First-principles data

- Zn3Cd5SeTe7 (Pmm2): PBEsol hole conductivity effective mass (directional harmonic mean) 0.149 m₀, median energy of optical transitions 4.176 eV, ΔE_mix vs. Pmm2 Zn8SeTe7 and Pmm2 Cd8SeTe7 9.118 meV per atom
- monoclinic Cs2HOCl (P21/m): WC (remark: doubtful) hole conductivity effective mass (directional harmonic mean) 4.202 m₀
- monoclinic GaIn3P3As (Pm): PBEsol (remark: doubtful: the gap is so narrow that the bands may be inverted) hole conductivity effective mass (directional harmonic mean) 0.069 m₀
- rhombohedral Ta2WMoO11 (R3m), nanosheet, 1L nanosheet: rVV10 (remark: doubtful) hole conductivity effective mass (directional harmonic mean) 2.229 m₀
- Na2HgSnSe4 (I-4): TM hole conductivity effective mass (directional harmonic mean) 0.524 m₀
- monoclinic Sb6S2Te7 (C2/m): PBEsol (remark: doubtful: the gap is so narrow that the bands may be inverted) hole conductivity effective mass (directional harmonic mean) 0.569 m₀
- monoclinic Hg2Al5In3Sb8Te2 (Pm): PBEsol hole conductivity effective mass (directional harmonic mean) 0.082 m₀, ΔE_mix vs. R3m HgIn4Sb4Te and R3m HgAl4Sb4Te 5.032 meV per atom
- orthorhombic RaAg2SnS4 (I222): r2SCAN hole conductivity effective mass (directional harmonic mean) 0.493 m₀
- monoclinic ordered MoS1.5Te0.5 (C2/m), nanosheet, 2 monolayers: LDA hole conductivity effective mass (directional harmonic mean) 2.606 m₀
- monoclinic Na4SiCN4 (C2/m): TASK hole conductivity effective mass (directional harmonic mean) 2.631 m₀
- Cd5HgS3Te3 (Cm): r2SCAN hole conductivity effective mass (directional harmonic mean) 0.244 m₀
- triclinic Rb2Li2SiO4 (P-1): PBEsol (remark: doubtful: two programs disagree under PBEsol) hole conductivity effective mass (directional harmonic mean) 4.135 m₀